First-principles data

[r2SCAN+U] Rb₃Cu₅O₄ [#14]: calculated electronic band gap = 2.12 eV